Calculated properties

Cu₄TiTe₄ in I4̄2m, under an applied pressure of 8 GPa
functional: DSH
computed minimum vertical band gap: 2.014 eV

Sn₃Si₂ in I4₁/amd
functional: HSE06
remark: doubtful
computed minimum vertical band gap: 0.210 eV

Cd2SnSiP4 in I-4
functional: r2SCAN
computed minimum vertical band gap: 1.576 eV

Sc₂InAlN₄ in Cmmm, under biaxial strain of -1% in the (100) plane
functional: HSE06
computed minimum vertical band gap: 2.002 eV

BaSnHgO2Cl2 in Cm, on the lattice of SnPbHgO2Cl2
functional: HSE06
computed minimum vertical band gap: 3.508 eV

AlBNP in Pmc2₁
functional: LDA
computed minimum vertical band gap: 1.055 eV

Ca₃BN₃ in P4/mmm
functional: LDA
computed minimum vertical band gap: 0.533 eV

CaSnF₆ in P312
functional: PBEsol
computed minimum vertical band gap: 5.501 eV

Sn3HfO8 in Immm
functional: HISS
computed minimum vertical band gap: 4.641 eV

Al2CO in R-3m, at 3 GPa
functional: B3PW91
computed minimum vertical band gap: 2.250 eV

germanium dioxide in I4/m
functional: PBEsol
computed minimum vertical band gap: 2.899 eV
experimental value: GeO2 (rutile, P42/mnm): optical gap 5.35 eV (direct-allowed transition)

NBrCl in P1̄
functional: GLLB-SC
computed minimum vertical band gap: 3.566 eV

In3AlAsSb3 in R3m
functional: HSE06
computed minimum vertical band gap: 0.151 eV

Si₃GeSn₂ in I4̄m2
functional: PBEsol
computed minimum vertical band gap: 0.189 eV

Be₃Zn₃S₅Se in P3m1, under biaxial strain of -2% in the (0001) plane
functional: HSE06
computed minimum vertical band gap: 3.155 eV

Li₇O₂I₃ in I4/mmm
functional: HSE06
computed minimum vertical band gap: 5.516 eV

La₂O₂BrI in P4mm
functional: rev-vdW-DF2
computed minimum vertical band gap: 3.323 eV

BaLa₂ZnSe₅ in I4/mcm
functional: HISS
computed minimum vertical band gap: 1.967 eV

MgZnGeS₄ in I4̄, under uniaxial strain of +2.4% in the [110] direction
functional: mBEEF
computed minimum vertical band gap: 2.995 eV

Ba2NaAuO4 in P4/mmm
functional: AM05
computed minimum vertical band gap: 1.425 eV

gallium antimonate in C2/m, in the unit cell of ScSbO₄
functional: r2SCANh+SOC
computed minimum vertical band gap: 2.199 eV

H₄NF in P4̄3m, +1.5% [110]/[001] shear strain
functional: SCAN0
computed minimum vertical band gap: 10.17 eV
strain-induced change in total energy: 0.109 meV per atom
σ_shear: 0.399 GPa

arsenic trisulfide in Pnma, in the unit cell of Sb₂S₃
functional: mTASK
computed minimum vertical band gap: 1.369 eV
experimental value: unstrained As2S3 (phase not stated): smallest direct gap 2.9 eV (single crystal, optical absorption and reflectivity)

AgIn2AsS2 in I-4m2, at 1 GPa
functional: GW (G0W0 from HSE06)
computed minimum vertical band gap: 0.966 eV

Al3PAs2 in P3m1, +2.4% biaxial strain in the (0001) plane, other dimensions held
functional: DD-r2SCANH
computed minimum vertical band gap: 2.866 eV

BeCdGe₂As₄ in I4̄, under uniaxial strain of -1% in the [001] direction
functional: rMGGAC
computed minimum vertical band gap: 1.481 eV

W₂OF₈ in C2/m, under biaxial strain of +1.2% in the (001) plane
functional: HSE06
computed minimum vertical band gap: 1.181 eV

Tl2HfBr2I4 in C2/m
functional: HSE06
computed minimum vertical band gap: 3.116 eV

LuZnNO in P4/mmm
functional: HSE06
computed minimum vertical band gap: 1.315 eV

HfSnPtSe6 in R3, +2.4% biaxial strain in the (0001) plane, other dimensions held
functional: vdW-DF3-opt2
computed minimum vertical band gap: 0.675 eV

RbCuS in Cmcm
functional: r2SCANh
computed minimum vertical band gap: 2.645 eV

NaLi₃Se₂ in P4̄m2
functional: TASK
computed minimum vertical band gap: 4.887 eV